Computed values

w-Al0.67Sc0.33N:La with La at 16.7% of cation sites, zero stress, one Al24Sc16La8N48 special quasirandom structure (SQS) | r²SCAN+rVV10 (remark: this method missed its lab check) | ion-clamped dielectric constant perpendicular to c: 5.84 | out-of-plane optical dielectric constant (parallel to c): 5.95
wurtzite AlN with Ca on 8.33% of the cation sites and Zr on 8.33% of the cation sites, (0001) film at +1% biaxial strain, one quasi-random Al40Ca4Zr4N48 cell | DFT (LDA) (remark: the same calculation in r2SCAN+rVV10 missed its lab check) | ion-clamped dielectric constant perpendicular to c: 5.05 | out-of-plane optical dielectric constant (parallel to c): 5.31
wurtzite AlN with Ca on 12.5% of the cation sites and Hf on 12.5% of the cation sites, stress-free, one quasi-random Al36Ca6Hf6N48 cell | DFT (LDA) (remark: the same calculation in r2SCAN+rVV10 missed its lab check) | ion-clamped dielectric constant perpendicular to c: 5.16 | out-of-plane optical dielectric constant (parallel to c): 5.43
wurtzite-structure AlN containing 16.7 at.% magnesium and 16.7 at.% zirconium relative to total cations, (0001) film, 0% biaxial strain, one Al32Mg8Zr8N48 SQS | DFT-PBEsol (remark: the same calculation in r2SCAN+rVV10 missed its lab check) | ion-clamped dielectric constant perpendicular to c: 5.39 | out-of-plane optical dielectric constant (parallel to c): 5.67
wurtzite-structure AlN containing 16.7 at.% magnesium and 16.7 at.% silicon relative to total cations, (0001) film, +2% biaxial strain, one Al32Mg8Si8N48 SQS | DFT (LDA) (remark: the same calculation in r2SCAN+rVV10 missed its lab check) | ion-clamped dielectric constant perpendicular to c: 4.57 | out-of-plane optical dielectric constant (parallel to c): 4.75
w-AlN:La with La at 33.3% of cation sites, zero stress, one Al32La16N48 special quasirandom structure (SQS) | DFT (LDA) (remark: the same calculation in r2SCAN+rVV10 missed its lab check) | ion-clamped dielectric constant perpendicular to c: 6.67 | out-of-plane optical dielectric constant (parallel to c): 6.60
wz-Al0.83Sc0.17N with O impurities on 12.5% of anion lattice sites, compensated by vacancies on 4.17% of cation lattice sites, zero stress, one Al38Sc8N42O6 special quasirandom structure (SQS) | DFT-PBEsol (remark: the same calculation in r2SCAN+rVV10 missed its lab check) | ion-clamped dielectric constant perpendicular to c: 4.72 | out-of-plane optical dielectric constant (parallel to c): 4.99
wurtzite Al0.67Sc0.33N with Ga on 16.7% of the cation sites, (0001) film at -1% biaxial strain, one quasi-random Al24Sc16Ga8N48 cell | DFT-PBEsol (remark: the same calculation in r2SCAN+rVV10 missed its lab check) | ion-clamped dielectric constant perpendicular to c: 5.58 | out-of-plane optical dielectric constant (parallel to c): 5.86
wurtzite-structure GaN containing 4.17 at.% calcium and 4.17 at.% hafnium relative to total cations, zero stress, one Ga44Ca2Hf2N48 special quasirandom structure (SQS) | DFT (LDA) (remark: the same calculation in r2SCAN+rVV10 missed its lab check) | ion-clamped dielectric constant perpendicular to c: 5.81 | out-of-plane optical dielectric constant (parallel to c): 6.01
wurtzite Al0.75Sc0.25N with La on 16.7% of the cation sites, stress-free, one quasi-random Al28Sc12La8N48 cell | DFT-PBEsol (remark: the same calculation in r2SCAN+rVV10 missed its lab check) | ion-clamped dielectric constant perpendicular to c: 6.25 | out-of-plane optical dielectric constant (parallel to c): 6.39
wurtzite-structure AlN containing 16.7 at.% magnesium and 16.7 at.% silicon relative to total cations, zero stress, one Al32Mg8Si8N48 special quasirandom structure (SQS) | DFT (LDA) (remark: the same calculation in r2SCAN+rVV10 missed its lab check) | ion-clamped dielectric constant perpendicular to c: 4.51 | out-of-plane optical dielectric constant (parallel to c): 4.73
w-Ga0.75Sc0.25N:Y with Y at 8.33% of cation sites, zero stress, one Ga32Sc12Y4N48 special quasirandom structure (SQS) | DFT (LDA) (remark: the same calculation in r2SCAN+rVV10 missed its lab check) | ion-clamped dielectric constant perpendicular to c: 6.26 | out-of-plane optical dielectric constant (parallel to c): 6.41
wurtzite-structure AlN containing 8.33 at.% zinc and 8.33 at.% zirconium relative to total cations, (0001) film, -1% biaxial strain, one Al40Zn4Zr4N48 SQS | DFT-r2SCAN (remark: the same calculation in r2SCAN+rVV10 missed its lab check) | ion-clamped dielectric constant perpendicular to c: 4.66 | out-of-plane optical dielectric constant (parallel to c): 4.96
wurtzite-structure AlN containing 25 at.% magnesium and 25 at.% germanium relative to total cations, zero stress, one Al24Mg12Ge12N48 special quasirandom structure (SQS) | DFT-r2SCAN (remark: the same calculation in r2SCAN+rVV10 missed its lab check) | ion-clamped dielectric constant perpendicular to c: 4.55 | out-of-plane optical dielectric constant (parallel to c): 4.72
wurtzite Al0.67Sc0.33N with Zn on 4.17% of the cation sites and O on 4.17% of the anion sites, stress-free, one quasi-random Al30Sc16Zn2N46O2 cell | DFT-PBEsol (remark: the same calculation in r2SCAN+rVV10 missed its lab check) | ion-clamped dielectric constant perpendicular to c: 5.41 | out-of-plane optical dielectric constant (parallel to c): 5.77
wurtzite GaN with Sc on 41.7% of the cation sites, (0001) film at 0% biaxial strain, one quasi-random Ga28Sc20N48 cell | DFT-PBEsol (remark: the same calculation in r2SCAN+rVV10 missed its lab check) | ion-clamped dielectric constant perpendicular to c: 6.32 | out-of-plane optical dielectric constant (parallel to c): 6.56
wurtzite-structure ZnO containing 16.7 at.% sodium and 16.7 at.% aluminum relative to total cations, zero stress, one Zn32Na8Al8O48 special quasirandom structure (SQS) | r²SCAN+rVV10 (remark: this method missed its lab check) | ion-clamped dielectric constant perpendicular to c: 3.72 | out-of-plane optical dielectric constant (parallel to c): 3.81
vacancy-compensated Be-doped wurtzite Al0.75Sc0.25N (Be on 12.5% of cation sites, vacancies on 4.17% of N sites), zero stress, one Al30Sc12Be6N46 special quasirandom structure (SQS) | DFT-HSE06 (remark: the same calculation in r2SCAN+rVV10 missed its lab check) | ion-clamped dielectric constant perpendicular to c: 4.60 | out-of-plane optical dielectric constant (parallel to c): 4.79
wurtzite-structure GaN containing 4.17 at.% magnesium and 4.17 at.% tin relative to total cations, zero stress, one Ga44Mg2Sn2N48 special quasirandom structure (SQS) | DFT-HSE06 (remark: the same calculation in r2SCAN+rVV10 missed its lab check) | ion-clamped dielectric constant perpendicular to c: 5.12 | out-of-plane optical dielectric constant (parallel to c): 5.26
wurtzite-structure AlN containing 8.33 at.% strontium and 8.33 at.% titanium relative to total cations, zero stress, one Al40Sr4Ti4N48 special quasirandom structure (SQS) | DFT (LDA) (remark: the same calculation in r2SCAN+rVV10 missed its lab check) | ion-clamped dielectric constant perpendicular to c: 5.22 | out-of-plane optical dielectric constant (parallel to c): 5.51
wurtzite-structure AlN containing 16.7 at.% zinc and 16.7 at.% zirconium relative to total cations, (0001) film, -1% biaxial strain, one Al32Zn8Zr8N48 SQS | DFT-PBEsol (remark: the same calculation in r2SCAN+rVV10 missed its lab check) | ion-clamped dielectric constant perpendicular to c: 5.74 | out-of-plane optical dielectric constant (parallel to c): 5.99
wurtzite AlN with Si on 6.25% of the cation sites and compensating vacancies on 2.08% of the cation sites, (0001) film at -1% biaxial strain, one quasi-random Al44Si3N48 cell | r²SCAN+rVV10 (remark: this method missed its lab check) | ion-clamped dielectric constant perpendicular to c: 4.18 | out-of-plane optical dielectric constant (parallel to c): 4.39
w-AlN:B with B at 4.17% of cation sites, (0001) film, +1% biaxial strain, one Al46B2N48 SQS | DFT-PBEsol (remark: the same calculation in r2SCAN+rVV10 missed its lab check) | ion-clamped dielectric constant perpendicular to c: 4.62 | out-of-plane optical dielectric constant (parallel to c): 4.82
w-AlN:In with In at 8.33% of cation sites, (0001) film, -3% biaxial strain, one Al44In4N48 SQS | DFT-PBEsol (remark: the same calculation in r2SCAN+rVV10 missed its lab check) | ion-clamped dielectric constant perpendicular to c: 4.68 | out-of-plane optical dielectric constant (parallel to c): 5.00
wurtzite GaN with Sc on 45.8% of the cation sites, stress-free, one quasi-random Ga26Sc22N48 cell | DFT-PBEsol (remark: the same calculation in r2SCAN+rVV10 missed its lab check) | ion-clamped dielectric constant perpendicular to c: 6.35 | out-of-plane optical dielectric constant (parallel to c): 6.62
w-Al0.83Sc0.17N:Lu with Lu at 8.33% of cation sites, zero stress, one Al36Sc8Lu4N48 special quasirandom structure (SQS) | DFT-r2SCAN (remark: the same calculation in r2SCAN+rVV10 missed its lab check) | ion-clamped dielectric constant perpendicular to c: 4.79 | out-of-plane optical dielectric constant (parallel to c): 5.00
wurtzite GaN with Zn on 8.33% of the cation sites and Hf on 8.33% of the cation sites, (0001) film at 0% biaxial strain, one quasi-random Ga40Zn4Hf4N48 cell | DFT (LDA) (remark: the same calculation in r2SCAN+rVV10 missed its lab check) | ion-clamped dielectric constant perpendicular to c: 6.01 | out-of-plane optical dielectric constant (parallel to c): 6.26
Mg-doped wurtzite ZnO (50% of cations replaced), dopants in full columns along [0001], fully relaxed Zn24Mg24O48 supercell | DFT-PBEsol (remark: the same calculation in r2SCAN+rVV10 missed its lab check) | ion-clamped dielectric constant perpendicular to c: 3.75 | out-of-plane optical dielectric constant (parallel to c): 3.84
w-AlN:Sc with Sc at 16.7% of cation sites, (0001) film, +3% biaxial strain, one Al40Sc8N48 SQS | DFT (LDA) (remark: the same calculation in r2SCAN+rVV10 missed its lab check) | ion-clamped dielectric constant perpendicular to c: 4.99 | out-of-plane optical dielectric constant (parallel to c): 5.28
P-doped wurtzite Al0.75Sc0.25N (8.33% anion substitution), zero stress, one Al36Sc12P4N44 special quasirandom structure (SQS) | DFT-PBEsol (remark: the same calculation in r2SCAN+rVV10 missed its lab check) | ion-clamped dielectric constant perpendicular to c: 5.82 | out-of-plane optical dielectric constant (parallel to c): 6.35
wurtzite-structure AlN containing 8.33 at.% magnesium and 8.33 at.% titanium relative to total cations, (0001) film, +1% biaxial strain, one Al40Mg4Ti4N48 SQS | DFT-r2SCAN (remark: the same calculation in r2SCAN+rVV10 missed its lab check) | ion-clamped dielectric constant perpendicular to c: 4.59 | out-of-plane optical dielectric constant (parallel to c): 4.90
w-GaN with mutually compensating cation and nitrogen vacancies (2.08% and 2.08% of the respective sublattices), fully relaxed Ga47N47 supercell | DFT (LDA) (remark: the same calculation in r2SCAN+rVV10 missed its lab check; the gap is narrow, which makes responses unsure) | ion-clamped dielectric constant perpendicular to c: 6.15 | out-of-plane optical dielectric constant (parallel to c): 6.06